When the recoil ejection of Si(OH) from the surface of Si0.5Ge0.5(100) surface whose Si–Ge dimers bear OH at Si and H at Ge, zigzagging across the row (kick along the outward normal to the group Si(OH) as a whole, which has 2 Si-Ge and 1 Si-Si bonds to the surface and whose Si lies 2.13 Å below the highest atom, 1.22 nm² cell at 0 K, one trajectory after a recoil of 8.098 eV) is calculated with r²SCAN molecular dynamics, the force pulling the Si(OH) back (at 8.8 fs) is 3.38 eV/Å, the force pulling the Si(OH) back (at 19.3 fs) is 4.35 eV/Å, the force pulling the Si(OH) back (at 31.3 fs) is 2.30 eV/Å, the force pulling the Si(OH) back (at 46.3 fs) is 1.05 eV/Å, the force pulling the Si(OH) back (at 62.8 fs) is 1.08 eV/Å and the force pulling the Si(OH) back (at 80.8 fs) is 0.83 eV/Å.